Simulation summary

Cd₂HgMgSSe₃ [Pm] / DFT-PBEsol / lowest optical phonon frequency at Γ (imaginary shown as negative) 25.83 cm-1
IK₂O₆Y [Fm-3m], (001) biaxial strain, ε = +2% / MACE-MPA-0 (machine-learned potential) / lowest optical phonon frequency at Γ (imaginary shown as negative) 95.44 cm-1